{"compound": "CaPb2SnTe3S", "space_group": "Pm", "method": "r2SCAN0", "remark": "doubtful: it includes the strain energy of another functional's geometry", "energy of mixing from CaPb2SnTe4 and CaPb2SnS4 in the P2/m structure [meV/atom]": 34.60}
{"compound": "SnPb2CaTe2S2", "space_group": "#10", "method": "r2SCAN meta-GGA", "remark": "doubtful: the cell and its end members may not have kept one structure", "energy of mixing from CaPb2SnTe4 and CaPb2SnS4 in the P2/m structure [meV/atom]": 83.36}